Simulation summary

cubic ordered Mg0.25Zn0.75Se [P-43m], substitutional antimony on the magnesium site, ordered alloy
functional: DD-RSH-CAM
shortest Sb–Se bond length, q = +3: 2.52 Å
magnitude of the Sb displacement from its lattice site for defect charge +3: 0.01 Å
shortest Sb–Se bond length, q = +2: 2.63 Å
magnitude of the Sb displacement from its lattice site for defect charge +2: 0.00 Å
shortest Sb–Se bond length, q = +1: 2.73 Å
magnitude of the Sb displacement from its lattice site for defect charge +1: 0.00 Å